DFT results

LaBi4ScO9 [Cm] / r2SCAN / average electron effective mass 0.45 m_e
C3H5ClN2Se [P21/c] / OFR2 / average electron effective mass 2.47 m_e
NaCdPS4 [I-4] / LDA / average electron effective mass 0.38 m_e
ScAlBr6 [Fm-3m], on the lattice of ScGaBr6 / MS2 / average electron effective mass 0.51 m_e
defect chalcopyrite CdAl2Se4, (001) biaxial strain, ε = +0.8% / PBEsol / average electron effective mass 0.18 m_e
Mg3ZnTi2Si2O12 [P1] / PBEsol (remark: doubtful) / average electron effective mass 3.52 m_e
CsRhS2 [R-3m] / LDA / average electron effective mass 0.35 m_e
MgTiIrGa [F-43m] / HLE16 / average electron effective mass 1.80 m_e
orthorhombic KNbO3, at p = 2.5 GPa / HSE06 / average electron effective mass 0.50 m_e
C3H12GaN [R3m], at p = 8 GPa / LDA (remark: doubtful) / average electron effective mass 1.48 m_e
Bi4Ta2O11 [P-1] / PBEsol (remark: doubtful: two programs disagree under PBEsol) / average electron effective mass 2.86 m_e
perovskite KNiF3 [Pm-3m] / r2SCAN / average electron effective mass 2.35 m_e
COSe [R3m], at 4 GPa / rVV10 / average electron effective mass 1.08 m_e
MgScInSiO6 [R3], same cell size and shape as MgAlInSiO6 / vdW-DF-cx / average electron effective mass 0.45 m_e
YAlCl6 [C2], (001) biaxial strain, ε = -2% / HSE06+D3 / average electron effective mass 1.10 m_e
CaZn2S3 [C2/m] / PBEsol (remark: doubtful) / average electron effective mass 0.40 m_e
Ba2BiTaO6 [C2/m], -4.5% uniaxial strain along [010], other dimensions held / r2SCAN / average electron effective mass 0.49 m_e
Sn3Sc2Se6 [P-31m] / SOGGA (remark: doubtful: the gap is so narrow that the bands may be inverted) / average electron effective mass 0.43 m_e
C6H8B2O4 [P-1], +2.4% biaxial strain in the (010) plane, other dimensions held / HSE06+D3 / average electron effective mass 1.72 m_e
C4H6N4O3Se2 [P-1], -1.6% biaxial strain in the (100) plane / r2SCAN+D3(BJ) / average electron effective mass 3.38 m_e
Sr3AsClBr2 [P4/mmm], biaxially strained by +1% in the (001) plane, cell otherwise fixed / TASK / average electron effective mass 0.45 m_e
SrMg2O3 [Immm] / r2SCAN / average electron effective mass 0.42 m_e
C6H11AuCl2S3 [P212121], uniaxial strain ε = +2% along [001] / BEEF-vdW / average electron effective mass 2.93 m_e
MgCd5ZnTe7 [R3m] / LDA / average electron effective mass 0.06 m_e
Bi2Te3 [C2] / TASK / average electron effective mass 0.15 m_e [measured: Bi2Te3 (tetradymite, R-3m): electron mass = 0.58 m_e (density-of-states)]
Li2MgZrSeS3 [Pm] / LDA / average electron effective mass 0.36 m_e
TiGeO4 [Cmmm] / PBEsol / average electron effective mass 0.55 m_e
NaLaTi2O6 [P4/mmm] / r2SCAN (remark: doubtful) / average electron effective mass 0.66 m_e
Ge6SnSe8 [R-3], +3.6% shear, axes [1-100] and [0001] / rev-vdW-DF2 (remark: doubtful: the gap is so narrow that the bands may be inverted) / average electron effective mass 0.80 m_e
Cs2NaScCl6 double perovskite, biaxially strained by +2% in the (001) plane, cell otherwise fixed / PBEsol (remark: doubtful: the result may have an error that comes from the set-up or the analysis) / average electron effective mass 2.88 m_e
P2TeO8 [C2/m] / AK13 / average electron effective mass 1.75 m_e
CaMg5Se6 [C2/m], (100) biaxial strain, ε = +0.8% / HSE06 / average electron effective mass 0.34 m_e